We ran transition-state theory on optB88-vdW//r2SCAN+rVV10 (no better than guessing on published processes) on the initial uptake of HfCl4 after the inhibitor trimethoxy(propyl)silane (100 Pa; a full layer wherever it stays) on bare Cu(111) versus amorphous TiO2 with 4.1 OH per nm² (precursor at 10 Pa) (remark: r2SCAN+rVV10 missed its lab check on sticking probabilities; first steps on ideal surfaces, not a film's selectivity; one patch of a glass that a learned potential made; the limits are for a further step that takes 1 s or no time; this approach missed its lab check on selectivity; uptake on TiO2 is rough) and found that its lower limit of log10 of the uptake rate on Cu(111) over that on TiO2 (150 °C) is -8.0, its lower limit of log10 of the uptake rate on Cu(111) over that on TiO2 (250 °C) is -9.0, its lower limit of log10 of the uptake rate on Cu(111) over that on TiO2 (350 °C) is -9.4, its upper limit of log10 of the uptake rate on Cu(111) over that on TiO2 (150 °C) is 0.1, its upper limit of log10 of the uptake rate on Cu(111) over that on TiO2 (250 °C) is 0.6 and its upper limit of log10 of the uptake rate on Cu(111) over that on TiO2 (350 °C) is 1.2.
We ran DFT (PBEsol) on a supported Cu_4 cluster on bare RuAl(110) (lowest form found, unreacted with the surface) (remark: the same calculation in r2SCAN+rVV10 missed its lab check) and found that its binding energy per atom against isolated adatoms (positive if bound) is 0.29 eV, its energy to detach one atom as an isolated adatom is 0.53 eV, its energy per atom relative to the bulk metal is 0.29 eV, its binding energy per atom against free atoms (positive if bound) is 3.79 eV and its energy to split into adsorbed clusters of 2 and 2 atoms is 0.59 eV.
We ran HSE06 on r2SCAN+rVV10 geometries on the tetragonal (P42/nmc) phase of HfO₂ doped with Sc on 6.25% of cation sites, with 1.56% of the O sites vacant for charge compensation (clamped to the polar phase's (111) plane at -3% biaxial strain, in its own lowest orientation, one quasi-random Hf30Sc2O63 cell) (remark: not checked against measurements; the tetragonal cell is distorted, and is tetragonal only on average) and found that its theoretical band gap (counting any defect levels) is 5.52 eV.
When a surface Mo atom (bonded to 10 Mo, and to Al of the adsorbate; 0.1 Å below the adsorbate-free surface's top heavy atom; one of 2 alike) beside the adsorbed product of the step AlMe3 → AlMe2* + Me* on clean Mo(110) surface (coverage 0.89 per nm²) is calculated with RPBE ΔSCF on r2SCAN+rVV10 geometries (remark: its lab check passed, but had no case like this; the product may have lower forms), the core-level Mo 3d5/2 binding energy (from the Fermi level, calibrated to one measured line) is 227.50 eV and the core-level Mo 3d5/2 binding-energy shift (relative to the substrate's own line) is -0.40 eV.
When an O atom (bonded to 1 In and 2 Zn; to 2 In and 2 Zn without the defect; 3.48 Å from the defect) at interstitial H (charge -1; as a hydroxyl; nearest metals Zn at 2.3 Å, Zn at 2.4 Å, Zn at 2.5 Å, In at 2.8 Å and Zn at 3.0 Å) in amorphous In-Zn oxide (In:Zn = 1:2) is calculated with LAK on r2SCAN geometries (remark: such values missed their lab check; a learned potential made the glass; metals trap two of the electrons, and in HSE06 such forms are almost never as stable as charge +1), the quadrupole coupling C_Q of ¹⁷O is 3.19 MHz.
We ran r2SCAN+rVV10//rev-vdW-DF2 on the reaction Ru(Me-amd)(CO)2* → Ru(CO)2* + Me-amd* on Ru/Si-terminated CsCl-type RuSi(110) (Me-amd: N,N'-dimethylacetamidinate) (remark: this method puts whole depositions too far uphill) and found that its reaction energy (each species adsorbed separately) is 0.13 eV.
When an isolated pair of neutral O and Cr atoms (lowest electronic state found, spin-unrestricted) is calculated with scalar-relativistic MP2 (remark: unlike r2SCAN's), the net number of unpaired spins (0.6 Å apart) is 0.00, the net number of unpaired spins (1.2 Å apart) is 2 and the net number of unpaired spins (1.3 Å apart) is 2.
When a Mg substitutional on Si in beta-Si₃N₄ in P6₃/m, No. 176 (charge -2, no free-carrier scattering, averaged over directions) is calculated with PBEsol (partly with r2SCAN force constants) + T-matrix and Boltzmann transport (remark: the same calculation in r2SCAN missed its lab check on dopants that give free carriers; the defect's scattering is probably a little low; this method makes the pure crystal's conductivity far too high), the lattice thermal conductivity at 300 K (1e17 defects/cm³) is 163 W/(m K), the lattice thermal conductivity at 300 K (1e18 defects/cm³) is 160 W/(m K), the lattice thermal conductivity at 300 K (1e19 defects/cm³) is 143 W/(m K), the lattice thermal conductivity at 300 K (1e20 defects/cm³) is 85.6 W/(m K) and the lattice thermal conductivity at 300 K (1e21 defects/cm³) is 34.5 W/(m K).
We ran DFT (r2SCAN) on Si₃Ge:Ga (P-4m2, [Ga] = 7.5×10²⁰ cm⁻³, 6.25% of Ge sites) (ordered alloy, periodic array of neutral dopants, at the undoped r2SCAN lattice, no spin-orbit coupling) (remark: the same calculation in HSE06 missed its lab check) and found that its theoretical change in the band gap (undoped host with as many holes in jellium) is 0.016 eV, its optical effective mass (undoped host with as many holes in jellium) is 0.345 m_e and its unscreened plasma energy (undoped host with as many holes in jellium) is 1.74 eV.
When the reaction Me-amd* + H2O* → HMe-amd* + OH* on Ir(111) (HMe-amd: N,N'-dimethylacetamidine, Me-amd: N,N'-dimethylacetamidinate) is calculated with optB88-vdW//rev-vdW-DF2 (remark: not checked against measurements), the reaction energy (each species adsorbed separately) is 0.44 eV.
When the ligand transfer F* + AlCl(CH3)2 → CH3* + AlFCl(CH3), which hands CH3 to a top Al atom (originally bonded to 4 F and 2 O) on amorphous AlOF (1.39 nm² cell) is calculated with r2SCAN+rVV10 (remark: this method missed its lab check on barriers; a higher saddle may lie on the way; a lower path may exist; one site of one small amorphous model; other bonds change too; the barrier may be largely the molecule's release from another site; the starting site has a lower form), the activation barrier (from the adsorbed state) is 1.97 eV.
We ran CCSD(T)//ωB97X-D3(BJ) on gaseous VMe3 (name: trimethylvanadium) (remark: not checked against measurements; spin-contaminated) and found that its vertical ionization energy is 8.05 eV.
We ran r2SCAN+rVV10 on an unsupported 6-cation-layer HfO₂ (100) slab cleaved from the monoclinic P21/c phase (with 1 × (O added as a peroxide) on each face per 27 Å² cell) (remark: not checked against measurements) and found that its change from the bulk in the spacing between cation layers 1 and 2 (counted from the face with the higher vacuum level) is -1.7 %, its change from the bulk in the spacing between cation layers 2 and 3 (counted from the face with the higher vacuum level) is 0.0 %, its change from the bulk in the spacing between cation layers 3 and 4 (counted from the face with the higher vacuum level) is -0.2 %, its change from the bulk in the spacing between cation layers 4 and 5 (counted from the face with the higher vacuum level) is 0.2 % and its change from the bulk in the spacing between cation layers 5 and 6 (counted from the face with the higher vacuum level) is -1.5 %.
When one impact of a neutral 50 eV Ar atom on (2×1)-reconstructed silicon (100) surface with one bromine atom bonded to each dimer atom (incident at 75° from the normal, on a line that passes 1.68 Å from Br 2.1 Å above the top and 0.29 Å from Br 2.1 Å above the top, slab at 0 K) is calculated with r2SCAN molecular dynamics (remark: not checked against measurements; one trajectory, not a mean), the kinetic energy of the reflected Ar is 47.32 eV, the share of its energy that the reflected Ar keeps is 94.6 %, the exit angle of the reflected Ar (from the normal) is 72 degrees and the scattering angle of the reflected Ar (from its incident direction) is 33 degrees.
We ran rev-vdW-DF2 on cyclo[CH(SiI)CHCHCHCH] adsorbed on Si-terminated TiSi(210) (axes b < c < a) and found that its shortest bond from adsorbate I to surface Ti is 2.88 Å, its shortest bond from adsorbate Si to surface Si is 2.37 Å, its shortest bond from adsorbate Si to surface Ti is 2.47 Å, its I-Si bond length within the adsorbate is 2.71 Å, its Si-C bond length within the adsorbate is 1.97 Å and its longest C-C bond length within the adsorbate is 1.49 Å.
When (La, Al) co-substituted perovskite SrTiO₃ (1 La on Sr sites and 1 Al on Ti sites per 4 formula units) (lowest arrangement found, (111) film at +2% biaxial strain, space group P1, pseudocubic axes a ≤ b ≤ c) is calculated with PBEsol on r2SCAN+rVV10 geometries (remark: not checked against measurements; for one orientation of the dopants), the mean Born effective charge of Sr along a is 2.57 e, the mean Born effective charge of Sr along b is 2.54 e, the mean Born effective charge of Sr along c is 2.63 e, the mean Born effective charge of La along a is 4.13 e, the mean Born effective charge of La along b is 4.41 e and the mean Born effective charge of La along c is 4.25 e.
We ran DFT (PBEsol) on oxygen vacancy defect in an amorphous HfO₂ capacitor with top and bottom TiN(001) electrodes and 5.2 more oxygen atoms per nm² (2.1 Å from the electrode's outer plane at interface 1, at a site bonded to 1 Hf + 1 Ti, 8.6×10¹³ per cm²) (remark: one site in one model; not checked against measurements) and found that its formation energy at the electrode's Fermi level (against O2 molecules) is 3.13 eV, its scavenging energy to move this site's O into the electrode (negative if favourable) (on an inner site of the electrode's N, which is pushed towards the interface or into it) is 3.44 eV and its energy to move this site's O to the nearer interface (negative if favourable) is 1.62 eV.
When a complex of a substitutional P dopant and a substitutional N dopant in diamond-cubic Ge in Fd3̄m, No. 227 (at the measured lattice, charge 0, atom: Ge with 1 N at 1.94 Å and 3 Ge at 2.45 to 2.53 Å, 1.9 Å from the defect) is calculated with HSE06 ΔSCF on r2SCAN geometries (remark: such values missed their lab check; one k-point can split like atoms by about 0.3 eV), the core-level Ge 2p binding-energy shift (relative to the perfect crystal) is 0.47 eV.
When amorphous Al₅W (a-Al₅W) (melt-quenched) is calculated with DFT (PBEsol) (remark: a learned potential made the glass), the density of states at the Fermi level is 0.40 states/(eV atom) and the energy above the P6322 crystal is 0.198 eV/atom.
When the reaction 3 CuAl2(s) + Al(CH3)3(g) → Al4C3(s) + 3 CuAl(s) + 9/2 H2(g) is calculated with optB88-vdW//rev-vdW-DF2 (remark: this method missed its lab check, putting depositions too far uphill), the electronic reaction energy is -0.52 eV, the reaction free energy with each gas at 1 bar (200 °C) is -2.57 eV, the reaction free energy with each gas at 1 bar (300 °C) is -2.83 eV and the reaction free energy with each gas at 1 bar (400 °C) is -3.10 eV.
We ran r2SCAN+rVV10 with HSE06 band edges on a Sn substitutional on Se in 2H-WSe₂ (with the pure elements as reservoirs) (remark: not checked against measurements) and found that its formation energy with Fermi level in mid gap is 3.21 eV and its most stable charge with Fermi level in mid gap is -1 e.
We ran LAK on O4 Pt3 in Pm3̄n, No. 223 (r2SCAN structure) and found that its mean Fermi velocity is 3.85 ×10⁵ m/s.
We ran scalar-relativistic r2SCAN on a pair of neutral Cl and Re atoms in vacuum (lowest electronic state found) and found that its highest occupied orbital energy (1.3 Å apart) is -3.94 eV, its highest occupied orbital energy (1.4 Å apart) is -4.16 eV, its highest occupied orbital energy (1.5 Å apart) is -4.67 eV, its highest occupied orbital energy (1.6 Å apart) is -4.82 eV, its highest occupied orbital energy (1.8 Å apart) is -4.79 eV and its highest occupied orbital energy (2 Å apart) is -4.77 eV.
We ran hybrid DFT (HSE06) on an Os substitutional on Ga in Ga1 In1 O4 Zn1 in P2/m, No. 10 (with its cations ordered, net spin 1 μB at charge +2 and 0 μB at charge +1) (remark: the spin is unsure) and found that its transition level above valence band (+2/+1) is 1.98 eV and its transition level below conduction band (+2/+1) is 1.04 eV.